Calculated properties

| crystal | space group | case | theory | remark | result |
|---|---|---|---|---|---|
| FePO3 | R3m | -1% biaxial strain in the (0001) plane | DFT (PBEsol) | - | net spin moment 0.0 Bohr magnetons per atom |
| ScIn3O6 | R3 | -2% uniaxial strain along [0001] | MACE-MPA-0 (machine-learned potential) | - | elastic strain energy 2.567 meV atom⁻¹; uniaxial stress (tension positive) -3.164 GPa |
| Hf2CuZnSi4 | P-4m2 | - | DFT (PBEsol) | - | volume 15 Å³ per atom |
| ordered Cd0.5Zn0.5Se0.5Te0.5 | R3m | +1.5% uniaxial deformation along [1-100], cell otherwise fixed | DFT (PBEsol) | without LO-TO splitting | highest optical phonon frequency at Γ 203 cm^-1 |